[r2SCAN+rVV10] Ge4Se3S (P-1), Bi on S's site, an ordered alloy: nearest-neighbour Bi–Ge distance, charge state +1 = 2.77 Å, off-center displacement of Bi (charge state +1) = 0.42 Å, nearest-neighbour Bi–Ge distance, charge state 0 = 2.77 Å, off-center displacement of Bi (charge state 0) = 0.17 Å, nearest-neighbour Bi–Ge distance, charge state -1 = 2.75 Å, off-center displacement of Bi (charge state -1) = 0.25 Å